Computed values

## Li3AcBi2 (space group P-3m1), (11-20) surface, 7.1 Å film
DFT (r2SCAN) results
E_vac − E_CBM: 3.31 eV

## orthorhombic Cd3Se2Te (space group Imm2)
DFT-PBEsol results
ΔEf: -0.50 eV per atom

## monoclinic Ba2ZnNAs (space group P2_1/m)
DFT-PBEsol results
mean nearest-neighbor distance dNN(N): 1.919 Å

## monoclinic CaLa2Se4 (space group P2/m), Na-for-Ca substitution, sublattice concentration 1/4
hybrid DFT (HSE06) results
remark: doubtful: it includes the strain energy of another functional's geometry
substitutional energy: 3.24 eV

## tetragonal CuTi2Sb3 (space group P-4m2), Ge-for-Sb substitution (5-fold site), sublattice concentration 1/12
hybrid DFT (HSE06) results
electronic density of states near the Fermi level (within about 0.4 eV): 0.455 states/eV per atom

## Ca2TiNi3As4 (space group C222)
DFT (LDA) results
remark: doubtful: the average over energy may be far from the value at the Fermi level itself, and can even change the other way
electronic density of states near the Fermi level (within about 0.4 eV): 0.500 states/eV per atom

## orthorhombic BaBF5(100) (space group Pmn2_1), d_slab = 12.4 Å
DFT (r2SCAN) results
IP: 8.52 eV

## rhombohedral PbSnTe2(11-20) (space group R3m), d_slab = 4.4 Å
hybrid DFT (HSE06) results
theoretical smallest valence-to-conduction band gap at the same k-point: 1.308 eV

## Ti3AuC (space group Cmcm), neutral Au vacancy, 30-atom cell
DFT (r2SCAN) results
mean outward NN displacement Δr around the defect: -0.025 Å
maximum displacement of a host atom from its unrelaxed position: 0.077 Å

## rhombohedral KScS2(11-20) (space group R-3m), d_slab = 7.6 Å
hybrid DFT (HSE06) results
theoretical smallest valence-to-conduction band gap at the same k-point: 3.260 eV

## tetragonal Y2HfGa2(100) (space group P4/mbm), d_slab = 7.3 Å
HSE12s results
electron work function: 2.98 eV

## tetragonal K2NiO2(110) (space group I4/mmm), d_slab = 5.5 Å
HISS results
IP: 5.76 eV